RbNaBeBr4 in P21/m by r2SCAN+rVV10 → hole effective mass along the b axis 0.95 m_e, hole effective mass at 11° from [101] 9.9 m_e, hole effective mass at 8° from [10−1] 21 m_e
hexagonal YHSe in P-6m2 by r2SCAN → mh (∥ ab) 0.19 m_e, effective hole mass along the crystallographic c axis 1.1 m_e
rhombohedral Cs3Bi3NpSe8 in R-3m by r2SCAN+rVV10 → mh (∥ ab) 0.72 m_e, effective hole mass along the crystallographic c axis 2.2 m_e
monoclinic K2AuOH in P21/m by r2SCAN → hole effective mass along the b axis 0.41 m_e, hole mass along the a-axis 24 m_e
SrPdIrO6 in P-31c by r2SCAN → mh (∥ ab) 2.7 m_e
orthorhombic RbAgPu2S4 in Cmcm by r2SCAN+rVV10 → hole effective mass along the b axis 0.56 m_e, effective hole mass along the crystallographic c axis 0.62 m_e, hole mass along the a-axis 0.77 m_e
trigonal Nb3SeBr6Cl in P3m1 by r2SCAN+rVV10 → mh (∥ ab) 7.7 m_e, effective hole mass along the crystallographic c axis 7.5 m_e
monoclinic Ca2HgO2Br2 in C2/m by r2SCAN → hole effective mass at 14° from the c axis 0.88 m_e, mh* (14° from a*) 2.0 m_e, hole effective mass along the b axis 2.2 m_e
trigonal ordered RbGdTe1.5S0.5 in P3m1 by r2SCAN+rVV10 → mh (∥ ab) 0.45 m_e
rhombohedral MgPdO3 in R3c by r2SCAN → mh (∥ ab) 3.2 m_e, effective hole mass along the crystallographic c axis 1.3 m_e
monoclinic Pr3AsS5Cl2 in Cc by r2SCAN → hole effective mass at 11° from [10−1] 1.4 m_e, hole effective mass at 27 degrees from the direction perpendicular to the ab plane 5.0 m_e, hole effective mass along the b axis 8.0 m_e
monoclinic Li2ZrO3 in C2/c by r2SCAN → mh at 7° to [100] 1.8 m_e, hole effective mass at 7 degrees from the direction perpendicular to the ab plane 2.5 m_e, hole effective mass along the b axis 2.7 m_e